hexagonal ordered LaZn1.5Cd0.5 (P-6m2) by DFT-r2SCAN -> volume per atom 23.9 Å³/atom
PdS2Cl6 (P-1) by HSE12 -> calculated smallest valence-to-conduction band gap at the same k-point 3.549 eV
monoclinic Ba2Ca2Ag3AuBi4 (Cm) by DFT-PBEsol -> density of states within about 0.4 eV of the Fermi energy 0.129 states/eV per atom, ΔH_mix relative to BaCaAu2Bi2 (P-3m1) and BaCaAg2Bi2 (P-3m1) -3.245 meV per atom
rhombohedral Mg2AlGa3O8 (R-3m), +1.5% shear strain between [11-20] and [1-100] by DFT-HSE06 -> calculated energy band gap 5.38 eV
orthorhombic ordered Mg0.5Cd0.5Te (Amm2) by MACE-MPA-0 (machine-learned potential) -> volume per atom 36.9 Å³/atom
tetragonal Mg5InZn (P4/mmm) by SevenNet-0 (machine-learned potential) -> formation energy -0.02 eV/atom
rhombohedral MgHg6Te7 (R3m), -1.6% uniaxial strain along [0001] by DFT-PBEsol -> E_strain 1.335 meV per atom, applied uniaxial stress (σ > 0 for tension) -0.783 GPa
tetragonal strontium trisulfide (SrS3) (P-421m) by DFT-PBEsol (remark: without LO-TO splitting) -> highest phonon wavenumber at q = 0 (without LO–TO splitting) 451 cm-1
cubic ScPtPdIn (F-43m) by DFT-r2SCAN -> minimum optical phonon frequency ω_min at the Γ point (imaginary modes negative) 81.00 cm-1
monoclinic TaGaSeCl4 (C2), -2% uniaxial strain along [100] by rVV10 -> minimum optical phonon frequency ω_min at the Γ point (imaginary modes negative) 28.46 cm-1
rhombohedral NaIBr2 (R-3m) by SevenNet-l3i5 (machine-learned potential) (remark: without LO-TO splitting) -> highest phonon wavenumber at q = 0 (without LO–TO splitting) 157 cm-1
monoclinic WMoSiGe3 (Cm), -1% uniaxial strain along [100] by DFT-r2SCAN -> density of states within about 0.2 eV of the Fermi energy 0.122 states/eV per atom, E_strain 1.859 meV per atom, applied uniaxial stress (σ > 0 for tension) -4.146 GPa
orthorhombic SrCdCu4O6 (Pmm2), +2.4% biaxial strain in the (001) plane by MACE-MPA-0 (machine-learned potential) -> volume per atom 13.3 Å³/atom
Ta2Pd (P4/nmm) by r2SCAN+rVV10 -> density of states within about 0.2 eV of the Fermi energy 0.786 states/eV per atom
cubic Ca2NiPd (Fm-3m) by HSEsol -> incompressibility 57 GPa
orthorhombic SrLaPd6Au4 (Immm) by DFT-PBEsol -> cell parameter a 5.450 angstrom, cell parameter along the b axis 8.874 angstrom, cell parameter along the c axis 9.436 angstrom, calculated density 12.03 g/cm³, average nearest-neighbor distance 2.787 angstrom